CaMgCu (space group P21/c) / r2SCAN / formation energy per atom -0.10 eV/atom
Na3MnCr2S6 (space group C2/m) / r2SCAN / mean atomic volume 18.1 Å^3/atom
Pd3PtAl4 (space group R3) / r2SCAN / elastic tensor component C15 1.7 GPa
BiCuF6 (space group R-3) / r²SCAN shifted to the HSE06 gap / refractive index at 589 nm (E ⊥ c) 2.48 / refractive index for 589 nm light polarised parallel to the c-axis 2.60
Ga₅Ir₆Fe (space group Immm) / r2SCAN / calculated band gap with SOC 0.00 eV
C₁₃H₁₀Cl₂N₂O (space group P1̄) / r²SCAN+rVV10 / O-site Vzz -16.3 ×10²¹ V/m² / O-site field-gradient asymmetry parameter 0.06 / size of the O NMR quadrupolar coupling CQ 10.1 MHz / maximum oxygen nuclear quadrupole resonance (NQR) frequency 3.02 MHz
La₆Sb₃As₂Te (space group C2/m) / r²SCAN+rVV10 / mean atomic volume 32.8 Å^3/atom
Fe₂Li₃Cl₈ (space group C2/m) / r²SCAN+U / mean atomic volume 21.5 Å^3/atom
HfMg₂Sc (space group P4mm) / r2SCAN / density of states at the Fermi energy including spin-orbit interaction 0.38 per eV per atom / cohesive energy including spin-orbit coupling 3.40 eV/atom
Rb₂Sb₄O₁₁ (space group C2/m), 121Sb Mössbauer parameters / r2SCAN / average Mössbauer isomer shift (IS) referenced to InSb 8.08 mm/s
Cu₃Te₄ (space group C2/m) / r²SCAN+rVV10 / reflectivity for light of wavelength 450 nm 45 % / reflectivity for light of wavelength 550 nm 49 % / reflectivity for light of wavelength 633 nm 56 % / reflectivity for light of wavelength 650 nm 58 %
Ga₃Co₂Ca (space group P6/mmm) / r2SCAN / bulk modulus 100 GPa